## TaCo<sub>2</sub> (space group I4/mmm, No. 139)
r2SCAN results
computed energy gap: 0.0 eV

## Mo<sub>2</sub>O<sub>2</sub>ICl<sub>7</sub> (space group P1, No. 1), at a pressure of 1 GPa
M06-SX results
computed energy gap: 1.5 eV

## W3Ta7 (space group C2/m)
LDA results
computed energy gap: 0.0 eV

## YIn<sub>5</sub>AlN<sub>7</sub> (space group R3m, No. 160)
HSE06 results
computed energy gap: 1.7 eV

## TlYbF<sub>3</sub> (space group Pm-3m, No. 221)
HSE06 results
remark: doubtful: two programs disagree under PBEsol; 4f levels left out
computed energy gap: 5.7 eV

## Sc<sub>3</sub>RhGaAl<sub>2</sub>SnGe (space group Ima2, No. 46)
HSE06 results
computed energy gap: 0.0 eV

## C5H5Br2N (space group Pca21), at 3 GPa
DD-RSH-CAM results
computed energy gap: 4.7 eV

## TaIrCo<sub>4</sub> (space group F-43m, No. 216), under biaxial strain of -0.75% in the (001) plane
HSE06 results
computed energy gap: 0.0 eV

## SrBaO4 (space group C2), on the lattice of SrCaO4
RS-DDH results
computed energy gap: 5.6 eV

## CuInSn<sub>6</sub> (space group R-3, No. 148)
r2SCAN results
remark: doubtful: it relaxed to a cell whose proportions differ from the given one's by over 8%
computed energy gap: 0.0 eV

## CsCl-type CoSi (space group Pm-3m, No. 221), spin-restricted
HSE06 results
computed energy gap: 0.0 eV

## KYIn<sub>2</sub>Cl<sub>6</sub> (space group R3, No. 146), R3 ordering, 40% unlike pairs
TM results
remark: doubtful: a label or description may not fit the structure that was computed
computed energy gap: 3.1 eV